Calculated properties

r²SCAN predicts that hexagonal Ni3AuIn2 (P6/mmm) (-2.4% biaxial strain in (0001), no Poisson relaxation) has a mean nearest-neighbour (NN) spacing of 2.546 angstrom, a minimum first-shell distance around Au of 2.509 angstrom and a maximum first-shell bond length around gold of 2.509 angstrom.

r²SCAN predicts that Pb3In4O9 (R32) (on the lattice of Ba3In4O9) has a mean nearest-neighbour (NN) spacing of 2.255 angstrom and a d_avg (Pb site to first-shell neighbours) of 2.617 angstrom.

r²SCAN predicts that rhombohedral Li2TaBiO6 (R3) (shear strain of +4.5% between the [0001] and [11-20] directions) has a mean nearest-neighbour (NN) spacing of 1.967 angstrom, a minimum first-shell distance around Ta of 1.938 angstrom and a maximum first-shell bond length around tantalum of 2.063 angstrom.

GGA-PBEsol predicts that orthorhombic Hf3TiFe2 (Amm2) (in the Hf3TiRu2 lattice) has a mean nearest-neighbour (NN) spacing of 2.705 angstrom and a ⟨d⟩ from the Fe site to its 8 NNs of 2.717 angstrom.

r²SCAN gives tetragonal YSc2GaC (P4/mmm) (in the YSc2AlC lattice) a mean nearest-neighbour (NN) spacing of 2.489 angstrom and a ⟨d⟩ from the Ga site to its 12 NNs of 3.282 angstrom.

r²SCAN gives α-PbO2-type SnO2 (-4.5% biaxial strain in (100), no Poisson relaxation) a mean nearest-neighbour (NN) spacing of 1.977 angstrom, a minimum first-shell distance around Sn of 1.977 angstrom and a maximum first-shell bond length around tin of 2.072 angstrom.

r²SCAN gives SnSi7C3Ge5 (R3m) (+0.75% shear strain between [1-100] and [11-20]) a mean nearest-neighbour (NN) spacing of 2.135 angstrom, a minimum first-shell distance around Si of 1.889 angstrom and a maximum first-shell bond length around silicon of 2.376 angstrom.

HSE06 predicts that trigonal SrMg5P4 (P-3m1) (shear strain of +2.25% between the [11-20] and [0001] directions) has a mean nearest-neighbour (NN) spacing of 2.629 angstrom, a minimum first-shell distance around P of 2.547 angstrom and a maximum first-shell bond length around phosphorus of 2.918 angstrom.

r²SCAN+D3(BJ) gives trigonal Nb2Re2S5Te3 (P3m1) (+2% biaxial strain in (0001), no Poisson relaxation) a mean nearest-neighbour (NN) spacing of 2.542 angstrom, a minimum first-shell distance around Re of 2.395 angstrom and a maximum first-shell bond length around rhenium of 2.686 angstrom.

r²SCAN predicts that Ga7N5P2 (I-4m2) (+2% uniaxial strain along [001], other dimensions held) has a mean nearest-neighbour (NN) spacing of 2.049 angstrom, a minimum first-shell distance around P of 2.277 angstrom and a maximum first-shell bond length around phosphorus of 2.277 angstrom.

r²SCAN gives CoPt2Ni9 (P4/mmm) (+1.6% uniaxial strain along [100], other dimensions held) a mean nearest-neighbour (NN) spacing of 2.503 angstrom, a minimum first-shell distance around Pt of 2.560 angstrom and a maximum first-shell bond length around platinum of 2.592 angstrom.

HSE06 gives tetragonal Mg2GeTe4 (I-42m) (in the Mg2SiTe4 lattice) a mean nearest-neighbour (NN) spacing of 2.642 angstrom and a ⟨d⟩ from the Ge site to its 4 NNs of 2.582 angstrom.

r²SCAN gives Ag2CaSnO4 (P2/m) (on the lattice of K2CaSnO4) a mean nearest-neighbour (NN) spacing of 2.286 angstrom and a ⟨d⟩ from the Ag site to its 6 NNs of 2.734 angstrom.

r²SCAN gives hexagonal Hf4C2AsS (P-6m2) (uniaxial ε_[0001] = +1%, ε⊥ = 0) a mean nearest-neighbour (NN) spacing of 2.406 angstrom, a minimum first-shell distance around C of 2.297 angstrom and a maximum first-shell bond length around carbon of 2.322 angstrom.

HSE06+D3 predicts that Sb2Se2Te (R3m) (+3.6% shear strain between [11-20] and [0001]) has a mean nearest-neighbour (NN) spacing of 2.881 angstrom, a minimum first-shell distance around Sb of 2.791 angstrom and a maximum first-shell bond length around antimony of 2.999 angstrom.

r²SCAN+D3(BJ) gives monoclinic NbSnS2Se2 (C2/m) (shear strain of +4.5% between the [010] and [001] directions) a mean nearest-neighbour (NN) spacing of 2.553 angstrom, a minimum first-shell distance around Nb of 2.483 angstrom and a maximum first-shell bond length around niobium of 2.607 angstrom.

r²SCAN gives Rb2LaReN4 (I-4) (on the lattice of K2LaReN4) a mean nearest-neighbour (NN) spacing of 2.158 angstrom and a ⟨d⟩ from the Rb site to its 4 NNs of 2.920 angstrom.

HSE06+D3 predicts that GaBiS (C2/m) (+1% biaxial strain in the (100) plane, other dimensions held) has a mean nearest-neighbour (NN) spacing of 2.468 angstrom, a minimum first-shell distance around Bi of 2.694 angstrom and a maximum first-shell bond length around bismuth of 2.975 angstrom.

r²SCAN predicts that CuGaSnSe4 (Imma) (on the lattice of CuAlSnSe4) has a mean nearest-neighbour (NN) spacing of 2.476 angstrom and a ⟨d⟩ from the Ga site to its 6 NNs of 2.608 angstrom.

r²SCAN gives CaCdCu4O6 (Pmm2) (on the lattice of SrCaCu4O6) a mean nearest-neighbour (NN) spacing of 1.987 angstrom and a ⟨d⟩ from the Cd site to its 8 NNs of 2.598 angstrom.

r²SCAN predicts that V3B4 (Immm) (+3% uniaxial strain along [001], other dimensions held) has a mean nearest-neighbour (NN) spacing of 1.976 angstrom, a minimum first-shell distance around B of 1.768 angstrom and a maximum first-shell bond length around boron of 1.770 angstrom.

GGA-PBEsol gives trigonal CsInVCl6 (P312) (up-up-down-down antiferromagnetic order) a mean nearest-neighbour (NN) spacing of 2.552 angstrom.

HSE06+D3 predicts that monoclinic RhTeCl (C2/m) (shear strain of +2.4% between the [001] and [010] directions) has a mean nearest-neighbour (NN) spacing of 2.517 angstrom, a minimum first-shell distance around Cl of 2.503 angstrom and a maximum first-shell bond length around chlorine of 2.535 angstrom.

r²SCAN gives Nb2AlC MAX phase (P63/mmc) (+3.6% shear strain between [1-100] and [11-20]) a mean nearest-neighbour (NN) spacing of 2.343 angstrom, a minimum first-shell distance around C of 2.169 angstrom and a maximum first-shell bond length around carbon of 2.201 angstrom.